DFT results

ScBeSi (space group P63/mmc) by r²SCAN → density 3.01 g/cm³, energy above competing phases -32 meV/atom, cohesive energy 4.79 eV/atom, states at Fermi level 0.41 per eV per atom
AcH3 (actinium trihydride) (space group P6_3/m, No. 176) by LDA → depth of absorption at 30.4 nm by TDDFT 76.2 nm, depth of absorption at 58.4 nm by TDDFT 13.9 nm, reflectance at 30.4 nm by TDDFT 0.27 %, reflectance at 58.4 nm by TDDFT 2.9 %, depth of absorption at 30.4 nm over that at 58.4 nm 5.5
ScCu2Si2 (space group I4/mmm, No. 139) by r²SCAN, for the best-conducting or the mean polarisation (remark: above a zero of ε1 at 0.96 eV that is too damped to count) → energy of the lowest plasmon for the best-conducting or the mean polarisation 17.57 eV
AgCrS2 (silver chromium disulfide) (space group R3m, No. 160) by r²SCAN → mean electron effective mass 0.71 m_e